Simulation summary

SnS$_{2}$ (tin disulfide) [#164], 1T polytype, shearing of (0001) planes in the [1$\bar{1}$00] direction, other stresses allowed to relax
functional: rev-vdW-DF2
remark: not checked against measurements; the indices depend on the axes' setting, which may be turned 180° about c from the usual one
critical engineering shear strain at the stress peak: 8.8 %

bare Ru(0001), ordered monolayer of the thiol C6H6S (R-SH → RS* + ½ H2, R = phenyl), 3.97 molecules per nm², 2 per cell
functional: optB88-vdW on rev-vdW-DF2 geometries
remark: this kind of calculation missed its lab check; such changes were mostly too negative; noisy by about 0.05 eV; a ring has leant over, and binds through its carbons
change in work function after coating (Δφ): -1.83 eV

nitrogen vacancy with O added, close to the interface between SiO$_{2}$ and Si$_{3}$N$_{4}$, d$_{int}$ = 1.8 Å (in a-Si$_{3}$N$_{4}$, from interface #1)
functional: hybrid DFT (HSE06)
remark: one site in one model; the defect moves or rebonds away from this site; not checked against measurements
ΔE of the passivation reaction with O$_{2}$ molecules as reference, E$_{F}$ = midgap of a-Si$_{3}$N$_{4}$ (ΔE < 0 exothermic): -4.95 eV
H$_{2}$O passivation energy with H$_{2}$ as by-product, negative when exothermic, Fermi level mid-gap in amorphous Si$_{3}$N$_{4}$: -2.33 eV

CH$_{3}$OH* → CH$_{3}$O* + H* on acac-precovered Ir(111) (1.9 acac/nm²), 1.61 nm² cell, acac: acetylacetonate
functional: harmonic transition-state theory on optB88-vdW//rev-vdW-DF2
remark: the same calculation in rev-vdW-DF2 missed its lab check on clean surfaces' barriers; the barrier may be too high, as the path starts above the reactants' lowest state; any barrier to entering the layer is left out
log10(reaction probability per collision from the gas) at 300 °C, site blocking by the layer ignored: -2.3

N on Si's site near the interface of SiO2 on Si(001), 2.9 Å into the Si from interface 2, at a site bonded to 4 Si
functional: TASK
remark: one site in one model; the same calculation in HSE06 missed its lab check
effective correlation energy U_eff at charge state 0: 0.82 eV

elementary step Ni(CO)$_{4}$* → Ni(CO)$_{3}$* + CO* over the Si termination of NiSi$_{2}$(111) in the presence of preadsorbed nickel (15.6 atoms/nm²), surface cell area 1.15 nm²
functional: harmonic transition-state theory on r2SCAN+rVV10//rev-vdW-DF2
remark: the same calculation in rev-vdW-DF2 missed its lab check on clean surfaces' barriers; the saddle is mainly another motion than the bond's breaking
log10(k$_{rev}$/s⁻¹) at 300 °C, per site at unit coverages: -14.4
reactive sticking coefficient at 300 °C (log10): 0.0

the reaction Rh(cod)(Cp)* → Rh(cod)* + (Cp)* on Rh(100), cod: 1,5-cyclooctadiene
functional: harmonic transition-state theory on optB88-vdW//rev-vdW-DF2
remark: the same calculation in rev-vdW-DF2 missed its lab check on barriers; the path may rise further; only an estimate, as no saddle converged
log10 of the forward rate constant in s⁻¹ at 200 °C: 5.1
log10 of the forward rate constant in s⁻¹ at 300 °C: 6.3
log10 of the forward rate constant in s⁻¹ at 400 °C: 7.1
log10(k$_{rev}$/s⁻¹) at 300 °C, per site at unit coverages: -16.3
reactive sticking coefficient at 300 °C (log10): 0.0

elementary step SiIOC(CH$_{3}$)(CHC(CH$_{3}$)(O))* → SiOC(CH$_{3}$)(CHC(CH$_{3}$)(O))* + I* over the Co/Si-terminated CoSi$_{2}$(110) slab
functional: RPBE//rev-vdW-DF2
remark: DFT didn't follow the whole path
activation energy from the adsorbed reactant: 0.38 eV

amorphous As2Se3, one NO molecule, at one cell's bottleneck, centred 1.96 Å from the nearest atom of the undisturbed glass, closest contact N to Se 2.66 Å
functional: r2SCAN on r2SCAN+rVV10 geometries
remark: not checked against measurements; a learned potential made the glass; the search can miss sites where the gas takes an electron or reacts
bottleneck energy of the easiest permeation path through the glass, relative to the permeant in vacuum: 0.65 eV
diffusion activation energy E$_{D}$ (maximum along the most favourable pathway through the glass, measured from the most stable site): 0.75 eV

cubic gallium phosphide, Hg$_\text{Ga}$ center, charge 0, spin 1/2, about Cs symmetry, nucleus: P with 3 Ga at 2.32 to 2.35 Å and 1 Hg at 2.48 Å, 4.05 Å from the atom with the most spin, mean of 2 alike
functional: hybrid DFT (HSE06)
remark: probably depends on the cell's size; sensitive to the k-mesh
net spin within the atom's Voronoi cell: 0.057 electrons
atomic s spin population ρ$_{s}$ (PAW sphere): 0.001 electrons
site-projected net spin of p character (PAW sphere): 0.035 electrons
d contribution to the site's PAW-sphere spin magnetisation: 0.001 electrons

clean Al(111) surface, O atom (in CO; bonded to C) of reacted CO2 (split into O (on Al) and CO (on Al)), surface coverage 0.91 nm⁻²
functional: PBEsol ΔSCF on r2SCAN+rVV10 geometries
remark: not checked against measurements; other products may be lower
O 1s binding energy shift relative to O bonded to C in gas-phase CO$_{2}$ (work function of the adsorbate-free surface added): -4.68 eV

Ge dangling bond with three Ge back-bonds in the near-interface region of Ge(001) covered by Al$_{2}$O$_{3}$, 0.6 Å into the Ge from interface 2, the lower (001) face of Ge against Al2O3, total charge +1, reaction: Ge-H → bare Ge + H in a nearby bond
functional: r2SCAN + transition-state theory with a kT/h prefactor
remark: one path at one site in one model; a carrier stays in the bands, so the reacting atoms have another charge; not checked against measurements
log10(k$_{forward}$ [s⁻¹]), ZPE included, at 125 °C: -10.5
log10(k$_{forward}$ [s⁻¹]), ZPE included, at 400 °C: -0.7
log10 k_−1 (k_−1 in s⁻¹, reverse step, ZPE-corrected) at 125 °C: 4.6
log10 k_−1 (k_−1 in s⁻¹, reverse step, ZPE-corrected) at 400 °C: 8.3

aminated monoclinic HfO$_{2}$(001) with 3.8 × 10¹⁴ cm⁻² bridging NH$_{2}$ and 3.8 × 10¹⁴ cm⁻² bridging OH, C atom (in C4F5; bonded to 2 C, and to O of the surface) of reacted hexafluorobutadiene (split into C4F5 (on O) and F (on Hf)), surface coverage 0.95 nm⁻²
functional: r2SCAN ΔSCF on r2SCAN+rVV10 geometries
remark: not checked against measurements; the surface is metastable, as it has a lower form; other products may be lower
shift in C 1s binding energy relative to the C with 2 C and F neighbours in gaseous C$_{4}$F$_{6}$: -3.08 eV
initial-state part of the C 1s shift (relative to C bonded to 2 C and F in gaseous C4F6): -1.78 eV
final-state (screening) part of the C 1s shift (relative to C bonded to 2 C and F in gaseous C4F6): -1.30 eV

Si(OH)$_{3}$-NHSi(NH$_{2}$)$_{3}$ cluster model of silicon nitride at the third transition state of H$_{3}$PO$_{4}$-mediated Si–N bond hydrolysis in water, 3 further explicit waters, etchant at 1 mol/L, associative path; at this point: H transfer
functional: ωB97M-V/SMD//B3LYP-D4
Si–N(leaving group) Wiberg bond index: 0.58
intrinsic atomic orbital partial charge on the central silicon atom: 1.84 e
leaving N atom charge (IAO): -1.10 e

AlAs (F-43m) with 6.25% of the Al atoms replaced by Zn (1.4×10²¹ cm⁻³), regularly spaced neutral dopants, constrained to the pristine r2SCAN cell, no SO coupling
functional: HSE06 on r2SCAN geometries
remark: this method missed its lab check
optical effective mass m*$_{opt}$ (undoped host, rigid bands, same hole concentration): 0.554 m0
rigid-band unscreened plasma energy of the pristine host at equal hole density: 1.84 eV

Ti diffusion along the Σ3 (110) twist grain boundary in bcc Mo
functional: DFT (r2SCAN)
remark: this method missed its lab check
Ti–V pair migration energy along [1$\bar{1}$2] (Mo sites): 1.33 eV
Ti–V pair migration energy along [1$\bar{1}$$\bar{1}$] (Mo sites): 1.04 eV